* ZrNiSi₂ in Cmcm, no. 63, copper dopant on a nickel site, substitution level 1/8: GGA-PBEsol (remark: doubtful: it relaxed to a cell whose proportions differ from the given one's by over 8%) substitution energy 1.41 eV